| Formula | Space group | System | Functional | Frequency below which heat is carried in 100 nm grains (50%) [cm-1] | Frequency below which heat is carried in 100 nm grains (90%) [cm-1] |
|---|---|---|---|---|---|
| PdTe₂O₅ | C2/c, #15 | at T = 300 K | r²SCAN+rVV10 | 56 | 232 |